{"formula": "bare TiN(100)", "case": "reaction MeSH → SMe* + H* (by S-H scission, on the surface's metal atoms; MeSH = methanethiol), 1.16 nm² cell", "xc": "rev-vdW-DF2//r²SCAN+rVV10", "remark": "not checked against measurements", "energy change of reaction from isolated reactants to adsorbed products [eV]": -0.90}
{"formula": "the reaction H2O* + F* → HF* + OH* on Rh(211)", "xc": "rev-vdW-DF2", "remark": "not checked against measurements", "reaction energy at infinite separation of the adsorbed species [eV]": 0.15}
{"formula": "decomposition of the AlCl adsorbate to Al and Cl adatoms on nickel (111)", "xc": "RPBE//rev-vdW-DF2", "remark": "this method puts whole depositions too far uphill", "reaction energy at infinite separation of the adsorbed species [eV]": 1.00}
{"formula": "AlH2Cl(ads) → AlHCl(ads) + H(ads) on Al-terminated γ-TiAl(110)", "xc": "RPBE//rev-vdW-DF2", "remark": "this method puts whole depositions too far uphill; a bond is so stretched that an adsorbate may be little more than its pieces", "reaction energy at infinite separation of the adsorbed species [eV]": -0.29}
{"formula": "reaction CH3NCH* → CH3N* + CH* on Mo/Si-terminated tetragonal MoSi2(110)", "xc": "r²SCAN+rVV10//rev-vdW-DF2", "remark": "not checked against measurements", "reaction energy at infinite separation of the adsorbed species [eV]": -1.16}
{"formula": "a-Al2O3 (7.2 OH/nm²)", "case": "reaction O-[C4H12NSi]* + Mo(NMe2)4 → O-Mo(NMe2)3* + [C4H12NSi]NMe2 (Mo(NMe2)4 = tetrakis(dimethylamido)molybdenum) at a full inhibitor layer of bis(dimethylamino)dimethylsilane (bound by SiMe2(NMe2)2 + H* → SiC4H12N* + C2H7N; 1.8 per nm²), 1.11 nm² cell", "xc": "optB88-vdW//r²SCAN+rVV10", "remark": "not checked against measurements; its electronic state is in doubt; one patch of a glass that a learned potential made; the slab has a lower form", "energy change of reaction from isolated reactants to adsorbed products [eV]": 1.03}
{"formula": "amorphous Si2N2O", "case": "reaction Si-N + HF → Si-F + H-N of one molecule with one Si-N bond, at one 1.75 Å bond picked for a low transition state, with the attacked Si bonded to 4 N, and the leaving N to 3 Si at angles of 115° and 154° to the bond", "xc": "PBE0-D3(BJ) on r²SCAN+rVV10 geometries", "remark": "the same calculation in r2SCAN+rVV10 missed its lab check on reaction energies; a learned potential made the glass; the attacked bond doesn't fully break", "product-state energy with the free molecule plus empty glass as the zero of energy (negative = more stable) [eV]": -0.15}
{"formula": "Si(111) with a full layer of Cl, one on each top Si atom", "case": "etch step (*Si)2SiCl2 → the surface without it + SiCl2(g) (SiCl2 leaving; once the site has reacted with 1 HCl), 1.15 nm² cell", "xc": "RPBE//r²SCAN+rVV10", "remark": "not checked against measurements; includes the strain of a crowded layer", "ΔE_r for forming the adsorbed products, before they desorb [eV]": 0.42}
{"formula": "bond-breaking step that turns adsorbed CH3Cl into adsorbed CH3 plus chlorine adatom on Al/Ni-terminated NiAl(110)", "xc": "rev-vdW-DF2", "remark": "not checked against measurements", "reaction energy at infinite separation of the adsorbed species [eV]": -0.80}
{"formula": "a-WO3 surface (4.1 OH nm⁻²) representing the native oxide of tungsten", "case": "reaction O-H* + Hf(MeCp)2Me2 → O-Hf(MeCp)2Me* + CH4 (Hf(MeCp)2Me2 = dimethylbis(methylcyclopentadienyl)hafnium), 1.46 nm² cell", "xc": "ωB97M-V//r²SCAN+rVV10", "remark": "not checked against measurements; one patch of a glass that a learned potential made", "energy change of reaction from isolated reactants to adsorbed products [eV]": -3.01, "reaction energy from the separated reactants to the separated products [eV]": -2.83, "gaseous product desorption energy [eV]": 0.18}
{"formula": "a-SiO2 with a surface fluorine concentration of 4.1 at./nm²", "case": "etch step (*O)2SiF2 + HF(g) + NH3(g) → (*O)SiF3 + *OH + NH3(g) (HF breaking the Si-O back bond, with NH3 as the proton's relay), at the Si that starts bonded to F at 1.56, F at 1.58, O at 1.60 and O at 1.61 Å, whose 1.61 Å bond breaks, 1.45 nm² cell", "xc": "HSE06-D3(BJ)//r²SCAN+rVV10", "remark": "not checked against measurements; one patch of a glass that a learned potential made; one site of one small amorphous model; the surface is metastable, as it has a lower form", "reaction energy from separated reactants to separated products [eV]": -0.30, "reaction energy before product desorption (relative to isolated reactants) [eV]": -1.06, "E_des of the gaseous product [eV]": 0.76}
{"formula": "clean (0001) facet of Ru", "case": "reaction CoCp(CO)2 → CoCp(CO)2* (between the inhibitors; CoCp(CO)2 = dicarbonyl(cyclopentadienyl)cobalt) at a full inhibitor layer of bis(dimethylamino)dimethylsilane (bound by SiMe2(NMe2)2 → SiC6H17N2* + ½ H2; 1.9 per nm²), 1.57 nm² cell", "xc": "r²SCAN+rVV10", "remark": "not checked against measurements; the inhibitors move aside, over an unknown barrier", "energy change of reaction from isolated reactants to adsorbed products [eV]": -2.00}